[r²SCAN-D4//PBE0-D3(BJ)] gas-phase reaction Ru(allyl)2(cod) → Ru(allyl)2 + cod, cod: 1,5-cyclooctadiene (remark: not checked against measurements; a ground state's spin is unsure): bond dissociation enthalpy at 298 K = 240.2 kJ/mol
[ωB97M-V//PBE0-D3(BJ)] gas-phase reaction Mo(EtCp)(CO)2(NO) → Mo(EtCp)(CO)(NO) + CO (remark: this method missed its lab check): bond dissociation enthalpy at 298 K = 198.2 kJ/mol, Gibbs energy of reaction at 298 K and 1 bar = 153 kJ/mol, Gibbs energy of reaction at 500 K and 1 bar = 120 kJ/mol, Gibbs energy of reaction at 700 K and 1 bar = 89 kJ/mol